Calculated properties

Formula, Symmetry, System, Method, Result
TiGeO4, "Cmmm, #65", "(010)-plane biaxial strain: +1%, cell clamped out of plane", PBEsol, strain energy per atom 3.689 meV/atom; mean in-plane stress (negative in compression) 6.350 GPa
ZrTiS2Se2, "P3m1, #156", biaxially strained by -1.5% in the (0001) plane, PBE+D3(BJ), strain energy per atom 4.674 meV/atom; mean in-plane stress (negative in compression) -2.009 GPa
beta-tridymite SiO2, P63/mmc, -2.4% biaxial strain in the (0001) plane, PET-OMat-S+D3(BJ) (machine-learned potential), strain energy per atom 17.48 meV/atom; mean in-plane stress (negative in compression) -6.886 GPa
Ru3Rh, "Pm-3m, #221", "(110)-plane biaxial strain: +3%, cell clamped out of plane", PET-MAD-S 1.6 (machine-learned potential), strain energy per atom 46.21 meV/atom; mean in-plane stress (negative in compression) 17.13 GPa
dimagnesium silicate (Mg2SiO4), "Fd-3m, #227", "ε_[001] = +2%, uniaxial", PET-OMAD-S+D3(BJ) (machine-learned potential), strain energy per atom 3.008 meV/atom; uniaxial normal stress (compression negative) 5.133 GPa
CsCl, Pm-3m, -4.5% biaxial strain in the (110) plane, AM05, strain energy per atom 17.43 meV/atom; mean in-plane stress (negative in compression) -2.027 GPa
Cd4SSeTe2, "R3m, #160", biaxially strained by +4.5% in the (0001) plane, Stillinger-Weber (force field), strain energy per atom 34.44 meV/atom; mean in-plane stress (negative in compression) 3.933 GPa
indium monoarsenide (InAs), -, biaxially strained by -3% in the (001) plane, PBE+D3(BJ), strain energy per atom 11.86 meV/atom; mean in-plane stress (negative in compression) -2.303 GPa
InGaO3, "R-3, #148", "[11-20] axis strained by -4.5%, remaining dimensions unchanged", PET-OMat-S (machine-learned potential), strain energy per atom 22.96 meV/atom; uniaxial normal stress (compression negative) -14.44 GPa
MgCd3Te4, "P3m1, #156", "ε_[11-20] = +1%, uniaxial", LDA, strain energy per atom 0.375 meV/atom; uniaxial normal stress (compression negative) 0.394 GPa
Al3P2As, "P3m1, #156", biaxially strained by -1.2% in the (0001) plane, PET-OMAD-S (machine-learned potential), strain energy per atom 3.270 meV/atom; mean in-plane stress (negative in compression) -2.080 GPa
InGa2AlO6, R3, -0.5% biaxial strain in the (0001) plane, PBE, strain energy per atom 0.771 meV/atom; mean in-plane stress (negative in compression) -2.081 GPa